Calculated properties

Compound  System  Method  Remark  Result
layered hexagonal (held flat) Zn0.67Mg0.33O with Ge on 4.17% of the cation sites and compensating vacancies on 4.17% of the cation sites  stress-free, one quasi-random Zn28Mg16Ge2O48 cell  r2SCAN+rVV10  -  ECN of O 4.4; mean bond length of oxygen atoms 2.013 Å
monoclinic (P21/c) HfO2 with Ca on 3.12% of the cation sites and Ta on 6.25% of the cation sites  stress-free, one quasi-random Hf29Ta2CaO64 cell  r2SCAN+rVV10  -  ECN of O 3.4; mean bond length of oxygen atoms 2.122 Å
antipolar orthorhombic (Pbca) Hf$_{0.5}$Zr$_{0.5}$O$_{2}$ doped with 12.5 cat.% Gd, charge-compensated by oxygen vacancies on 3.12% of the O sites  clamped to the polar phase's (111) plane at +2% biaxial strain, in its own lowest orientation, one quasi-random Hf14Zr14Gd4O62 cell  r2SCAN+rVV10  -  ECN of O 3.3; mean bond length of oxygen atoms 2.157 Å
antipolar orthorhombic Pbca HfO$_{2}$ with cation fractions of 3.12% silicon and 3.12% titanium  stress-free, one quasi-random Hf30SiTiO64 cell  r2SCAN+rVV10  -  ECN of O 3.3; mean bond length of oxygen atoms 2.104 Å
layered hexagonal (held flat) Zn0.67Mg0.33O with Ga on 4.17% of the cation sites and compensating vacancies on 2.08% of the cation sites  stress-free, one quasi-random Zn29Mg16Ga2O48 cell  r2SCAN+rVV10  -  ECN of O 4.6; mean bond length of oxygen atoms 2.025 Å
silicon and tin co-doped o-HfO$_{2}$ (Pbcn), dopant contents 3.12% Si and 3.12% Sn of cation sites  stress-free, one quasi-random Hf30SiSnO64 cell  r2SCAN+rVV10  -  ECN of O 2.9; mean bond length of oxygen atoms 2.065 Å
vacancy-compensated Be-doped Pca2₁ Hf$_{0.5}$Zr$_{0.5}$O$_{2}$, Be on 3.12% of cation sites and vacancies on 1.56% of O sites  clamped to the polar phase's (111) plane at +2% biaxial strain, in its own lowest orientation, one quasi-random Zr16Hf15BeO63 cell  r2SCAN+rVV10  -  ECN of O 3.2; mean bond length of oxygen atoms 2.114 Å
zb-Zn$_{0.67}$Mg$_{0.33}$O:La with La on 4.17% of cation sites and compensating cation vacancies on 2.08%  stress-free, one quasi-random Zn29Mg16La2O48 cell  r2SCAN+rVV10  -  ECN of O 3.8; mean bond length of oxygen atoms 1.972 Å
antipolar orthorhombic Pbca ZrO$_{2}$ with cation fractions of 6.25% lanthanum and 6.25% tantalum  clamped to the polar phase's (001) plane at -2% biaxial strain, in its own lowest orientation, one quasi-random Zr28La2Ta2O64 cell  r2SCAN+rVV10  -  ECN of O 3.3; mean bond length of oxygen atoms 2.146 Å
t-phase HfO$_{2}$ (space group P42/nmc) with 6.25 cation% Mg and 6.25 cation% Mo  stress-free, one quasi-random Hf28Mg2Mo2O64 cell  r2SCAN+rVV10  the tetragonal cell is distorted, and is tetragonal only on average  ECN of O 3.2; mean bond length of oxygen atoms 2.099 Å
polar Pca2₁ ZrO$_{2}$ with cation-site fractions of 6.25% Ca and 12.5% Ta  stress-free, one quasi-random Zr26Ta4Ca2O64 cell  r2SCAN+rVV10  -  ECN of O 3.3; mean bond length of oxygen atoms 2.130 Å
polar orthorhombic (Pca21) ZrO2 with Ge on 6.25% of the cation sites and Ti on 6.25% of the cation sites  stress-free, one quasi-random Zr28Ge2Ti2O64 cell  r2SCAN+rVV10  the polar phase is strongly distorted  ECN of O 3.0; mean bond length of oxygen atoms 2.091 Å
polar orthorhombic Hf$_{0.5}$Zr$_{0.5}$O$_{2}$ (space group Pca2_1) with 3.12% of the cations replaced by Y and 1.56% of the anions replaced by F  stress-free, one quasi-random Zr16Hf15YO63F cell  r2SCAN+rVV10  -  ECN of O 3.4; mean bond length of oxygen atoms 2.140 Å; ECN of F 3.0; mean bond length of fluorine atoms 2.209 Å
t-phase HfO$_{2}$ (space group P42/nmc) with 3.12 cation% Y and 3.12 cation% V  stress-free, one quasi-random Hf30YVO64 cell  r2SCAN+rVV10  the tetragonal cell is distorted, and is tetragonal only on average  ECN of O 3.2; mean bond length of oxygen atoms 2.108 Å
nonpolar Pbcn phase of Hf$_{0.5}$Zr$_{0.5}$O$_{2}$ with 3.12% cation-site Y and 1.56% anion-site H substitution  stress-free, one quasi-random Zr16Hf15YO63H cell  r2SCAN+rVV10  -  ECN of O 2.9; mean bond length of oxygen atoms 2.089 Å; ECN of H 2.9; mean bond length of hydrogen atoms 2.137 Å